Calculated properties

PET-MAD-S 1.6 (machine-learned potential) gives NbSiC (space group P4/nmm) (remark: without LO-TO splitting) a highest Γ-point phonon frequency of 813 1/cm.